Simulation summary

According to r2SCAN with semicore states, an O atom (bonded to 2 In and 1 Ga at 1.80 to 2.20 Å) in low-density a-InGaZnO4 (ρ = 5.24 g/cm³) (undefected host, quenched structure no. 3) (remark: such values missed their lab check; a learned potential made the glass) has a ¹⁷O NMR quadrupolar coupling parameter C_Q of 4.34 MHz.